Simulation summary

cubic VCa$_{6}$S$_{8}$ [Fm$\bar{3}$m] | r2SCAN (remark: doubtful: it includes the strain energy of another functional's geometry) | E$_{form}$ -2.1 eV per atom
rhombohedral Al$_{5}$NiCo$_{2}$Ru$_{2}$ [R$\bar{3}$m] | PBEsol | DOS within ~0.2 eV of E$_{F}$ 0.206 states/eV per atom | G$_{Hill}$ 122.8 GPa | E$_{Hill}$ 305.8 GPa | elastic constant C$_{11}$ 369.0 GPa | elastic constant C$_{12}$ 119.4 GPa | elastic constant C$_{13}$ 110.7 GPa